| Compound | Symmetry | Functional | Result |
|---|---|---|---|
| MgRuZn2 | P4/mmm | r2SCAN | dNN(Mg–Zn) 2.70 Å; dNN(Ru–Zn) 2.70 Å |
| Zr₆TiPd | I4/mmm | r2SCAN | dNN(Zr–Pd) 2.94 Å; dNN(Zr–Ti) 2.94 Å; smallest zirconium–zirconium separation d_min 3.08 Å |
| VPt₆Ga | P4/mmm | r2SCAN | smallest platinum–platinum separation d_min 2.73 Å; dNN(V–Pt) 2.73 Å; dNN(Pt–Ga) 2.76 Å |
| (NH₄)₂FeCl₅·H₂O | Pnma | r²SCAN+U+rVV10 | dNN(H–O) 0.97 Å; dNN(N–H) 1.03 Å; dNN(Fe–O) 2.10 Å; dNN(H–Cl) 2.20 Å; dNN(Fe–Cl) 2.31 Å |
| Sc₂Rh₅In | Pbam | r2SCAN | dNN(Sc–Rh) 2.67 Å; dNN(Rh–In) 2.70 Å; smallest rhodium–rhodium separation d_min 2.70 Å |
| ScMn₂Pt₉ | P4/mmm | r2SCAN | dNN(Mn–Pt) 2.76 Å; smallest platinum–platinum separation d_min 2.76 Å; dNN(Sc–Pt) 2.78 Å |
| Ti₂NbCo | P4/mmm | r2SCAN | dNN(Ti–Co) 2.58 Å; dNN(Ti–Nb) 2.91 Å |
| TlYSi2O6 | C2/c | r2SCAN | dNN(Si–O) 1.60 Å; dNN(Y–O) 2.21 Å; dNN(Tl–O) 2.79 Å |
| CrTa₂O₅N | C2/m | r²SCAN+U | dNN(Ta–N) 1.92 Å; dNN(Ta–O) 1.97 Å; dNN(Cr–O) 2.00 Å; dNN(Cr–N) 2.02 Å |
| Sr₂Pd₄Ga₃Sb | P-4m2 | r2SCAN | dNN(Pd–Ga) 2.53 Å; dNN(Pd–Sb) 2.66 Å; dNN(Sr–Pd) 3.35 Å |
| Tl3Cu2MnBr9 | P-3m1 | r²SCAN+U+rVV10 | dNN(Cu–Br) 2.53 Å; dNN(Mn–Br) 2.59 Å; dNN(Tl–Br) 3.57 Å |
| CaScAu₂Si₂ | P-6m2 | r2SCAN | dNN(Au–Si) 2.51 Å; dNN(Sc–Si) 2.84 Å; dNN(Ca–Au) 3.11 Å |